[DFT (r2SCAN)] rhombohedral Zr6AlO [R-3, rhombohedral]: ΔEf = -0.84 eV atom⁻¹
[DFT (PBEsol)] Ti3Pd4 [I4/mmm]: ΔEf = -0.58 eV atom⁻¹
[vdW-DF-C09] monoclinic Mo2ReS5Te [Cm, monoclinic], free-standing 2D crystal, 1 layer thick (remark: doubtful: it includes the strain energy of another functional's geometry): ΔEf = -0.68 eV atom⁻¹
[DFT (PBEsol)] orthorhombic Mg2Rh3Si [Cmmm, orthorhombic]: ΔEf = -0.73 eV atom⁻¹
[DFT (r2SCAN)] tetragonal Hf2Au3 [P4/nmm, tetragonal]: ΔEf = -0.61 eV atom⁻¹
[hybrid DFT (HSE06)] orthorhombic ordered ScSe0.8S0.2 [Immm, orthorhombic] (remark: doubtful: it includes the strain energy of another functional's geometry): ΔEf = -1.79 eV atom⁻¹
[r²SCAN+rVV10] cubic Cr4AgZnSe8 [F-43m, cubic] (remark: doubtful: it includes the strain energy of another functional's geometry): ΔEf = -0.75 eV atom⁻¹
[DFT (r2SCAN)] orthorhombic GaBP2 [Cmmm, orthorhombic]: ΔEf = -0.23 eV atom⁻¹
[DFT (r2SCAN)] tetragonal Ba3PdO4 [I4/mmm, tetragonal]: ΔEf = -2.30 eV atom⁻¹
[optB86b-vdW] B8 BaO (remark: doubtful: it includes the strain energy of another functional's geometry): ΔEf = -2.79 eV atom⁻¹; vs measured: BaO (Fm-3m): formation enthalpy = -554 kJ/mol (298 K)
[MACE-MPA-0 (machine-learned potential)] monoclinic NaO2Cl [C2/c, monoclinic]: ΔEf = -0.84 eV atom⁻¹; vs measured: formation enthalpy = -0.7876 eV/atom (298 K)
[DFT (r2SCAN)] cubic ZrIrNiAl [F-43m, cubic]: ΔEf = -0.82 eV atom⁻¹